Calculated properties

cubic V3Ga2C [P4_132], Si(Ga), substituted fraction x = 1/8 by DFT-PBEsol => energy of substitution -0.15 eV
monoclinic Pd4Ag [C2/m], In(Pd) (next to 4 Ag and 8 Pd), substituted fraction x = 1/28 by MACE-MPA-0 (machine-learned potential) => energy of substitution -1.58 eV
Mo3Ir [Pm-3n], In substituting for Ir, 1 in 8 by SCAN+rVV10 => energy of substitution 1.49 eV
trigonal MgScGa [P31m], Cd(Ga) (next to 6 Mg and 3 Sc), substituted fraction x = 1/9 by DFT (LDA) (remark: doubtful: it includes the strain energy of another functional's geometry) => energy of substitution 0.57 eV
wurtz-stannite Cu2CdSiS4, Ge(Cu), substituted fraction x = 1/8 by DFT-PBEsol (remark: doubtful) => energy of substitution 2.43 eV
trigonal Ga2AlAs2Sb [P3m1], Te(As) (site 1 of 4), substituted fraction x = 1/12 by r2SCAN+SOC (remark: doubtful) => energy of substitution 0.83 eV
monoclinic Zr5NbC5 [C2/m], Mo(Zr) (site 1 of 3), substituted fraction x = 1/15 by DFT-HSE06 => energy of substitution 1.81 eV
MoIrSi [Pnma], As substituting for Si, 1 in 8 by optB86b-vdW (remark: doubtful: it includes the strain energy of another functional's geometry) => energy of substitution 1.24 eV
hexagonal CaC6 [P6_3/mmc], La(Ca), substituted fraction x = 1/8 by AM05 (remark: doubtful: it includes the strain energy of another functional's geometry) => energy of substitution -0.29 eV
tetragonal GeSe2 [I-42d], Sn(Ge), substituted fraction x = 1/10 by DFT-r2SCAN => energy of substitution -0.19 eV
rhombohedral Ba2ScBiO6 [R-3], N(O), substituted fraction x = 1/18 by SevenNet-l3i5+D3(BJ) (machine-learned potential) => energy of substitution 4.71 eV
tetragonal ScRuGa5 [P4/mmm], Lu(Sc), substituted fraction x = 1/4 by DFT-HSE06 => energy of substitution 0.02 eV